Computed values

Q: What does AM05 give for Ba4AgAuO4F2 [C2/m] (remark: doubtful: it includes the strain energy of another functional's geometry)?
A: The energy relative to the composition-weighted average of Ba2AuO2F and Ba2AgO2F in their R-3m forms is 0.076 meV/atom.